| crystal | space group | system | method | remark | CBM depth below vacuum [eV] |
|---|---|---|---|---|---|
| CsKPdH<sub>4</sub> | I-4m2, #119 | (100) facet, 12.1 Å film | HISS+SOC | - | 1.44 |
| α-cristobalite beryllium fluoride | - | (001) facet, 8.3 Å film | HSE12 | - | 1.86 |
| Ag<sub>2</sub>S<sub>3</sub> | Fdd2, #43 | (100) facet, 15.0 Å film | DFT (PBEsol) | - | 4.45 |
| AgNCO | P2<sub>1</sub>/m, #11 | 2D slab, 3 layers | r²SCAN+D3(BJ) | - | 4.30 |
| CoPTe | P213 | (001) surface, 5.8 Å film | DFT (PBEsol) | - | 4.59 |
| In3SbTe2 | P-3m1 | (10-10) surface, 7.5 Å film | DFT (PBEsol) | - | 3.99 |
| CoAs<sub>2</sub>O<sub>6</sub> | P-31m, #162 | (10-11) facet, 9.1 Å film | EV93 | not the ground state | 5.00 |
| Sn<sub>2</sub>Ge<sub>2</sub>S<sub>3</sub>Se<sub>5</sub> | - | 2D slab | rev-vdW-DF2 | doubtful | 5.84 |
| Rb4Hg2O | C2/m | (010) surface, 8.5 Å film | DFT (PBEsol) | doubtful: the cells may differ in a second way, such as a distortion that only some of them made, so their differences needn't come from the stated change | 1.77 |
| Cs<sub>2</sub>TlVSe<sub>4</sub> | I-42m, #121 | (001) facet, 11.5 Å film | HISS | - | 3.51 |
| CdHg<sub>4</sub>Se<sub>4</sub>Te | I-4m2, #119 | (100) facet, 4.4 Å film | r2SCAN meta-GGA | - | 4.06 |
| Cu<sub>2</sub>SnTe<sub>3</sub> | Imm2, #44 | (010) facet, 12.9 Å film | HSE06 hybrid DFT | doubtful | 4.51 |